First-principles data

1. Zr2FeCoIr4B2 [P4/mbm]: DFT (r2SCAN) formation energy from the elements -0.72 eV/atom
2. rhodium vanadate [Cmcm, No. 63]: hybrid DFT (HSE06) computed energy gap 0.41 eV
3. LuAsO3 [Pnma, No. 62]: r2SCAN+rVV10 total magnetic moment per atom 0.00 Bohr magnetons per atom
4. vanadyl phosphate [C2, No. 5]: G0W0 with the Bethe-Salpeter equation (from r2SCAN) (remark: estimated for the indirect exciton, with the direct one at 2.80 eV) computed optical band gap (G0W0-BSE) 2.64 eV
5. NaBiCd2Se4 [P-3m1]: hybrid DFT (HSE06) computed smallest valence-to-conduction band separation at the same k-point 2.00 eV
6. CsCl-type IrYb: DFT (PBE) highest magnetic moment on any atom 0.42 Bohr magnetons, saturation magnetic polarisation Js 0.15 T, magnitude of the spin polarization at the Fermi level 75 %, energy by which FM order is favored over the best competing order 14 meV per magnetic atom
7. SBr2 [I-42d]: r2SCAN+D4 total magnetic moment per atom 0.00 Bohr magnetons per atom
8. Ba2Sr2Cu2Fe2O9 [P4/mmm]: DFT (r2SCAN) ρ 5.91 g/cm³, energy relative to the most stable decomposition products 26 meV/atom, cohesive energy per atom 5.08 eV/atom